Computed values

Calculations on W self-diffusion along the Σ9 (221)[1-10] symmetric tilt grain boundary in bcc W with GGA-PBEsol (remark: the same calculation in r2SCAN missed its lab check; may depend on the cell's width) yield an E_m^SIA along [1-10] for W of 2.28 eV and an E_m^SIA along [11-4] for W of 2.28 eV.